First-principles data

| compound | symmetry | case | functional | remark | result |
|---|---|---|---|---|---|
| reaction AlH2(acac)* → AlH(acac)* + H* on Al-terminated Ni2Al3(10-11) | - | acac: acetylacetonate | harmonic transition-state theory on r2SCAN+rVV10//rev-vdW-DF2 | the same calculation in rev-vdW-DF2 missed its lab check on barriers | log10 of the backward rate constant in s⁻¹ (300 °C, per site at unit coverages) 9.6; log10 of the reaction probability per collision from the gas (300 °C) 0.0 |
| CH2CH2OH on PF3/Ru(0001) at a precoverage of 2.9 PF3/nm² | - | lateral cell area: 1.02 nm² | rev-vdW-DF2 | - | O-H bond length within the adsorbate 0.98 Å |
| monoclinic ZrO2 | P21/c | Mg on Zr's site next to Nb on Zr's site, charge -2, spin 1/2, about C1 symmetry, nucleus: O with 1 Zr at 1.98 Å, 1 Nb at 1.99 Å and 1 Mg at 2.16 Å, 1.99 Å from the atom with the most spin | r2SCAN on HSE06 geometries | in a test radical the isotropic part was over 25% off the all-electron value | isotropic ¹⁷O hyperfine coupling a 0.77 MHz; axial ¹⁷O hyperfine coupling b (A∥ = a + 2b) -3.46 MHz |
| monoclinic HfO2 | P21/c, #14 | interstitial Rh atom (Rh_i), charge 0, spin 1/2, about C1 symmetry, nucleus: Hf with 7 O at 2.04 to 2.35 Å, 2.9 Å from the atom with the most spin | HSE06 hybrid DFT | hardly checked against measurements for such a metal; this charge is never the stable one; the isotropic part lacks core polarization | principal ¹⁷⁷Hf hyperfine value (smallest in size) -4.01 MHz; principal ¹⁷⁷Hf hyperfine value (middle in size) -4.32 MHz; principal ¹⁷⁷Hf hyperfine value (largest in size) -4.89 MHz |
| Nb at the Rh(111)/TiN(111) coincidence interface with Ti-terminated TiN | - | interfacial solute density of one atom per 1.00 nm², 16:13 surface cells in coincidence at 13.9°, TiN side strained by -0.4% and -0.4% | DFT (PBEsol) | not checked against measurements; an idealized interface, with no sites tried inside the TiN | segregation energy from a substitutional site in bulk Rh (negative if bound) (most stable site) 0.11 eV |
| gallium aluminum nitride GaAl7N8 | Cm, #8 | Nb dopant on an Al site (Nb_Al), atomically ordered alloy, substitution at the 4b Wyckoff site, 4 neighbouring N atoms, average site–N distance 1.89 Å | r2SCAN meta-GGA | - | distance from the Nb atom to its nearest neighbour, N (charge +1) 1.98 Å; displacement of the Nb atom from the lattice site (charge +1) 0.14 Å; distance from the Nb atom to its nearest neighbour, N (charge 0) 2.06 Å; displacement of the Nb atom from the lattice site (charge 0) 0.26 Å; distance from the Nb atom to its nearest neighbour, N (charge -1) 2.07 Å; displacement of the Nb atom from the lattice site (charge -1) 0.19 Å |
| zinc-blende GaP | - | native P interstitial (P_i), total magnetization (μB): 0 for q = +1, 1 for q = 0, metastable minimum for q = +1 | HISS | this method missed its lab check | transition level above valence band (+1/0) 0.56 eV; transition level below conduction band (+1/0) 1.99 eV |
| OH-terminated α-cristobalite SiO2(101) with 4.9 single Si-OH groups per nm² | - | band of the bend of OH bonded to Hf (the lower in wavenumber of 2 such; one mode per cell) at the reacting site after the step O-Hf(NEtMe)(OH)2* + H2O → O-Hf(OH)3* + HNEtMe (earlier: Hf(NEtMe)4 binds at O-H and loses NEtMe as HNEtMe, then H2O replaces the grafted group's NEtMe with OH, releasing HNEtMe (twice)), A_cell = 1.6 nm² | r2SCAN+rVV10 | such values missed their lab check in r2SCAN+rVV10; the product may have lower forms; less sure, as it couples to atoms that were held | harmonic wavenumber 627 cm-1; harmonic wavenumber with D in place of H 461 cm-1 |
| perovskite BaTiO3 with 1 La for Ba and 1 K for Ba in 8 formula units | - | lowest arrangement found, stress-free, space group Cm, pseudocubic axes a ≤ b ≤ c | PBEsol on r2SCAN+rVV10 geometries | not checked against measurements | mean Born effective charge of La along a 4.22 e; mean Born effective charge of La along b 4.22 e; mean Born effective charge of La along c 4.22 e; mean Born effective charge of Ti along a 6.47 e; mean Born effective charge of Ti along b 6.47 e; mean Born effective charge of Ti along c 6.31 e |
| one F atom interacting with a free-standing 1H-WSe2 monolayer containing one V_Se on its top face | - | at the saddle point for passage through the sheet | RPBE-D3(0) on r2SCAN+rVV10 geometries | bonds of the sheet break open | net spin moment 1 μB |
| two-atom system of uncharged Hf and Tl in free space | - | lowest-energy state found, ratio of the interatomic potential to the unscreened nuclear repulsion | scalar-relativistic r2SCAN | not checked against measurements | screening function (1 Å apart) 0.00388; screening function (1.1 Å apart) 0.00271 |
| gaseous SnF(hmds) | - | name: (bis(trimethylsilyl)amido)fluorotin | ωB97M-V without VV10//ωB97X-D3(BJ) | - | dipole moment 2.65 D |
| w-AlN | - | interstitial Fe atom (Fe_i), defect charge +1, spin magnetic moment 3 μB | r2SCAN + T-matrix | not checked against measurements; the defect's scattering is probably a little low; a charged defect's resonance can depend on the cell's size; leaves out scattering by the defect's spin or reorientation | lowest resonant phonon-scattering frequency (sharp or broad, from the scattering phase shifts) 5.0 THz |
| bare Rh(111) surface | - | Cl atom (bonded to W) of intact adsorbed WCl5, coverage 1.01 × 10¹⁴ cm⁻² | r2SCAN on r2SCAN+rVV10 geometries | includes a rearrangement of the slab; may be in another magnetic state; at best metastable, as a reacted form is lower; a charge-transfer final state, so the main line may lie higher; may include a change of magnetic state | Bader charge of Cl (with the core hole, counting its charge) 0.03 e; adsorbate's gain of Bader electrons with the core hole (which overstates the charge transfer) 0.92 |
| low-density a-InGaZnO4 model with ρ = 4.75 g·cm⁻³ | - | O atom (bonded to 2 In, 1 Ga and 1 Zn; 3.53 Å from the defect) at two interstitial H from a split H2 (charge 0; as one H on metal and a hydroxyl; the metals nearest to either H are Zn at 1.9 Å, In at 1.9 Å, Ga at 2.4 Å, In at 2.5 Å and Zn at 3.2 Å) | LAK on r2SCAN geometries | such values missed their lab check; a learned potential made the glass | quadrupole coupling C_Q of ¹⁷O 1.53 MHz |
| cyclic adsorbate CH(SiI3)CHCHCHCH on the Si termination of HfSi(210) (lattice constants a > c > b) | - | - | rev-vdW-DF2 | this method missed its lab check | adsorption energy (negative if bound) -2.63 eV; formation energy (against HI(g), SiH4(g), CH4(g) and H2(g)) 1.18 eV |
| hexagonal La2O3 | P-3m1, #164 | Ni dopant on a La site (Ni_La), charge -2, spin 1/2, about C1 symmetry, nucleus: Ni with 3 O at 1.94 to 2.10 Å and 2 La at 3.00 to 3.02 Å, part of the defect and with the most spin | DD-PBE0 on HSE06 geometries | transition-metal guests' couplings missed their lab check; the orbital term is left out, and may be large | axial ⁶¹Ni hyperfine coupling b (A∥ = a + 2b) 75.6 MHz |
| bare Al(111) | - | ordered monolayer of the carboxylic acid C7HF5O2 (R-COOH → RCOO* + ½ H2, R = pentafluorophenyl), 2.9 molecules per nm², 1 per cell | rev-vdW-DF2 | this kind of calculation missed its lab check; such tilts were far too large | tilt of the tails from the surface normal 22 degrees |
| bare β-Si3N4 (0001) surface | - | surface Si atom (bonded to H and 3 N; 0.3 Å below the adsorbate-free surface's top heavy atom) beside reacted SiH3(NiPr2) (split into C6H14NSi (on N and Si), H (on Si) and 2 × H (on N)), coverage 0.67 × 10¹⁴ cm⁻² | r2SCAN ΔSCF on r2SCAN+rVV10 geometries | its lab check passed, but had no case like this; the surface is metastable, as it has a lower form; other products may be lower | core-level Si 2p3/2 binding energy (from the vacuum level of the adsorbate-free surface, calibrated to one measured line) 106.88 eV; core-level Si 2p3/2 binding-energy shift (relative to the substrate's own line) 0.07 eV; initial-state part of the Si 2p3/2 shift (relative to the substrate's own line) -0.01 eV; final-state (screening) part of the Si 2p3/2 shift (relative to the substrate's own line) 0.08 eV |
| gas-phase oxidative addition Ir(Me-amd)(CO) + H2 → IrH2(Me-amd)(CO) | - | Me-amd: N,N'-dimethylacetamidinate | CCSD(T)//ωB97X-D3(BJ) | the same calculation in ωB97M-V missed its lab check on transition metals' reaction enthalpies | reaction enthalpy at 298 K -188.5 kJ/mol |
| Pt adatom on free-standing 1H-MoS2 monolayer with a θ = 21.8° 5-7 tilt GB featuring S-S bonds | - | - | RPBE on r2SCAN+rVV10 geometries | not checked against measurements; a trap on the path costs more to leave; leaving the opening costs more | barrier to pass through the sheet from where it lands 1.06 eV |
| hafnium carbide HfC | Fm-3m, #225 | F interstitial migration, equilibrium configuration F replacing C (host C ejected), highest transition state for diffusion in 3D, 1-fold C coordination | r2SCAN meta-GGA | - | Bader charge of F -0.75 e; Bader volume of F 7.5 Å³ |
| SiHF2 adsorbed on Si-terminated Mo5Si3(110) | - | - | r2SCAN+rVV10//rev-vdW-DF2 | the same calculation in rev-vdW-DF2 missed its lab check | formation energy (against HF(g), SiH4(g) and H2(g)) -4.05 eV |
| gas-phase silylation Rh(hfac)(CO)2 + SiHCl3 → Rh(SiCl3)(CO)2 + Hhfac | - | Hhfac: hexafluoroacetylacetone (enol), hfac: hexafluoroacetylacetonate | transition-state theory with Eckart tunneling on ωB97M-V//ωB97X-D3(BJ) | not checked against measurements | log10 of the rate constant in cm³ molecule⁻¹ s⁻¹ (100 °C, high-pressure limit) -27.0; log10 of the rate constant in cm³ molecule⁻¹ s⁻¹ (200 °C, high-pressure limit) -24.4; log10 of the rate constant in cm³ molecule⁻¹ s⁻¹ (300 °C, high-pressure limit) -22.7; log10 of the rate constant in cm³ molecule⁻¹ s⁻¹ (400 °C, high-pressure limit) -21.5 |